Formula & Space group & System & Method & Result \\
\hline
CaPbTi$_{2}$O$_{6}$ & Amm2 & - & GGA-PBEsol & cell volume per atom 12.4 Å^3/atom \\
Cd3Pt4Li & I4/mmm & on the lattice of Cd3Pt4In & HSE & calculated band-gap energy 0.00 eV \\